First-principles data

| Crystal | Method | Remark | per-atom energy of added monolayer 3 with the unstrained bulk metal as zero [eV] | Energy to add 2 monolayers together from the unstrained bulk metal, per cell with one atom in each [eV] |
|---|---|---|---|---|
| Au(110) substrate with a pseudomorphic Zn coating | RPBE | the same calculation in r2SCAN+rVV10 missed its lab check on wetting; two layers have merged into one denser, buckled layer | -0.18 | -0.23 |